Computed values

Crystal; Theory; Remark; Relative stability of substitutional Cl (energy above the lowest-energy Cl state there) [eV]; Relative energy of the substitutional Cl–vacancy pair on Ir sites, referenced to the most stable Cl state there [eV]
transgranular (lattice) diffusion of Cl in fcc Ir; RPBE; the same calculation in r2SCAN missed its lab check; 0.10; 0.00